Relaxed structures from a DFT study of Ag at the (11-22)[1-100] symmetric tilt grain boundary in hcp Ru

They can include metastable forms and reference structures, such as a clean host or a free molecule. Learned potentials proposed many of the starting structures, and made any amorphous part.

A bicrystal and its third vector (AgRu175), relaxed in r2SCAN:
176
Lattice="9.3673 5.0477 -0.0001 0 10.0955 -0.0001 0 -0.0003 25.3943" pbc="T T T"
Ru 0.764 2.329 0
Ru 1.581 4.854 0
Ru 6.264 4.852 0.001
Ru 0.764 7.377 0
Ru 5.447 7.376 0
Ru 1.581 9.901 0
Ru 6.264 9.899 0
Ru 5.449 12.424 0
Ru 3.112 3.064 1.248
Ru 8.6 5.587 1.25
Ru 3.111 8.112 1.249
Ru 7.795 8.11 1.25
Ru 3.917 10.634 1.249
Ru 8.6 10.634 1.25
Ru 7.794 13.159 1.249
Ru 3.916 5.588 1.25
Ru 1.582 1.249 2.324
Ru 0.763 3.773 2.324
Ru 5.446 3.772 2.324
Ru 1.581 6.297 2.322
Ru 6.266 6.296 2.322
Ru 0.762 8.82 2.324
Ru 5.447 8.821 2.324
Ru 6.266 11.346 2.325
Ru 3.12 4.497 3.505
Ru 7.803 4.496 3.507
Ru 3.909 7.02 3.506
Ru 8.593 7.019 3.506
Ru 3.12 9.544 3.506
Ru 7.803 9.543 3.506
Ru 3.909 12.066 3.504
Ru 8.591 12.068 3.505
Ru 1.563 2.691 4.62
Ru 0.782 5.215 4.621
Ru 5.466 5.216 4.622
Ru 1.563 7.741 4.622
Ru 6.247 7.741 4.623
Ru 0.782 10.263 4.622
Ru 5.466 10.26 4.625
Ru 6.246 12.786 4.621
Ru 3.907 3.427 5.787
Ru 3.121 5.955 5.782
Ru 7.805 5.955 5.785
Ru 3.906 8.478 5.778
Ru 8.59 8.478 5.785
Ru 3.124 11.003 5.784
Ru 7.806 11.001 5.785
Ru 8.592 13.524 5.786
Ru 0.779 1.614 6.905
Ru 1.564 4.141 6.903
Ru 6.248 4.14 6.91
Ru 0.78 6.665 6.904
Ru 5.463 6.66 6.906
Ru 1.566 9.19 6.902
Ru 6.247 9.188 6.906
Ru 5.465 11.715 6.904
Ru 3.124 2.359 8.064
Ru 3.907 4.878 8.062
Ru 8.587 4.875 8.067
Ru 3.126 7.402 8.066
Ru 7.809 7.403 8.071
Ru 3.903 9.931 8.081
Ru 8.591 9.924 8.068
Ru 7.807 12.451 8.067
Ru 0.777 3.077 9.184
Ru 5.463 3.075 9.198
Ru 1.566 5.597 9.179
Ru 6.254 5.598 9.181
Ru 0.779 8.112 9.184
Ru 5.462 8.118 9.188
Ru 1.569 10.647 9.184
Ru 6.25 10.647 9.182
Ru 3.097 3.825 10.334
Ru 3.918 11.341 10.328
Ru 3.924 6.309 10.375
Ru 8.62 6.324 10.371
Ru 3.106 8.832 10.363
Ru 7.792 8.846 10.371
Ru 8.601 11.372 10.381
Ru 7.794 13.902 10.365
Ru 1.536 1.962 11.446
Ru 0.776 4.506 11.444
Ru 5.477 4.536 11.433
Ru 1.574 7.032 11.442
Ru 6.265 7.034 11.442
Ru 0.769 9.544 11.443
Ru 5.45 9.551 11.448
Ru 6.305 12.066 11.431
Ag 3.927 2.659 12.697
Ru 7.805 5.241 12.698
Ru 3.108 5.276 12.698
Ru 3.917 7.758 12.698
Ru 8.604 7.77 12.698
Ru 3.082 10.224 12.698
Ru 7.797 10.28 12.698
Ru 8.616 12.809 12.698
Ru 1.536 1.961 13.949
Ru 5.45 9.551 13.946
Ru 0.776 4.506 13.951
Ru 5.477 4.536 13.962
Ru 1.574 7.031 13.953
Ru 6.265 7.033 13.953
Ru 0.769 9.544 13.952
Ru 6.304 12.065 13.964
Ru 3.924 6.308 15.02
Ru 8.62 6.324 15.024
Ru 3.107 8.831 15.032
Ru 7.792 8.845 15.024
Ru 8.601 11.371 15.014
Ru 7.794 13.901 15.03
Ru 3.097 3.825 15.061
Ru 3.918 11.341 15.067
Ru 0.777 3.077 16.211
Ru 5.463 3.075 16.197
Ru 1.566 5.596 16.216
Ru 6.254 5.598 16.214
Ru 0.779 8.112 16.211
Ru 5.462 8.117 16.207
Ru 1.57 10.647 16.211
Ru 6.25 10.647 16.213
Ru 3.124 2.358 17.331
Ru 3.907 4.878 17.333
Ru 8.587 4.875 17.328
Ru 3.126 7.401 17.329
Ru 7.809 7.403 17.324
Ru 3.903 9.93 17.314
Ru 8.591 9.924 17.326
Ru 7.807 12.451 17.328
Ru 0.779 1.614 18.49
Ru 1.564 4.141 18.492
Ru 6.248 4.14 18.485
Ru 0.78 6.664 18.491
Ru 5.463 6.66 18.489
Ru 1.566 9.189 18.493
Ru 6.247 9.188 18.49
Ru 5.465 11.714 18.491
Ru 3.907 3.427 19.608
Ru 3.121 5.955 19.612
Ru 7.805 5.955 19.61
Ru 3.906 8.478 19.617
Ru 8.59 8.478 19.61
Ru 3.124 11.003 19.611
Ru 7.806 11.001 19.61
Ru 8.592 13.524 19.609
Ru 1.563 2.691 20.774
Ru 0.782 5.215 20.775
Ru 5.466 5.216 20.773
Ru 1.563 7.741 20.773
Ru 6.247 7.741 20.772
Ru 0.782 10.263 20.773
Ru 5.466 10.26 20.77
Ru 6.246 12.785 20.774
Ru 3.12 4.496 21.89
Ru 7.803 4.496 21.888
Ru 3.909 7.02 21.889
Ru 8.593 7.019 21.889
Ru 3.12 9.543 21.889
Ru 7.803 9.543 21.889
Ru 3.909 12.066 21.89
Ru 8.591 12.067 21.89
Ru 1.582 1.249 23.071
Ru 0.763 3.773 23.071
Ru 5.446 3.772 23.071
Ru 1.581 6.297 23.073
Ru 6.266 6.296 23.073
Ru 0.762 8.82 23.071
Ru 5.447 8.821 23.071
Ru 6.266 11.346 23.07
Ru 3.112 3.064 24.147
Ru 3.916 5.588 24.145
Ru 8.6 5.587 24.146
Ru 3.111 8.111 24.146
Ru 7.795 8.11 24.146
Ru 3.917 10.634 24.145
Ru 8.6 10.634 24.146
Ru 7.794 13.159 24.146

A bicrystal and its third vector (AgRu43), relaxed in r2SCAN:
44
Lattice="4.6836 0 -0.0001 0 5.0477 0 -0.0008 -0.0001 25.4478" pbc="T T T"
Ru 0.763 2.332 0
Ru 1.577 4.856 0
Ru 3.109 3.067 1.248
Ru 3.914 0.542 1.251
Ru 1.578 1.253 2.323
Ru 0.761 3.775 2.325
Ru 3.907 1.973 3.505
Ru 3.118 4.499 3.506
Ru 0.779 0.169 4.625
Ru 1.561 2.695 4.623
Ru 3.121 0.912 5.781
Ru 3.905 3.431 5.781
Ru 0.777 1.62 6.906
Ru 1.56 4.148 6.907
Ru 3.123 2.366 8.062
Ru 3.905 4.886 8.074
Ru 1.573 0.554 9.178
Ru 0.777 3.071 9.204
Ru 3.916 1.242 10.348
Ru 3.1 3.82 10.338
Ru 1.589 1.961 11.449
Ru 0.793 4.528 11.44
Ru 3.093 0.149 12.724
Ag 3.937 2.656 12.724
Ru 1.588 1.96 13.999
Ru 0.792 4.527 14.009
Ru 3.915 1.241 15.1
Ru 3.099 3.819 15.11
Ru 0.775 3.069 16.245
Ru 1.571 0.552 16.271
Ru 3.121 2.364 17.386
Ru 3.904 4.884 17.374
Ru 0.776 1.619 18.543
Ru 1.558 4.146 18.541
Ru 3.119 0.91 19.667
Ru 3.903 3.43 19.668
Ru 0.778 0.167 20.823
Ru 1.559 2.694 20.825
Ru 3.906 1.971 21.944
Ru 3.117 4.497 21.943
Ru 1.576 1.251 23.125
Ru 0.76 3.774 23.123
Ru 3.913 0.541 24.198
Ru 3.107 3.065 24.2
